DFT results

| Crystal | Symmetry | Case | Theory | Result |
|---|---|---|---|---|
| PtNi3GeSi3 | Pm | -1% biaxial strain in the (001) plane | DFT (PBE) | density of states within about 0.2 eV of the Fermi level 0.310 states/eV per atom |
| Pt2TiCu9 | P4/mmm | - | MACE-MPA-0 (machine-learned potential) | lowest optical phonon at the zone centre (negative if imaginary) 69.37 cm⁻¹ |
| SrAl2PbO6 | P4/mmm | at 4 GPa | PW91 | volume 10.9 Å³/atom |
| CuAl3 | Pm-3m | - | EAM (force field) | volume 15.6 Å³/atom |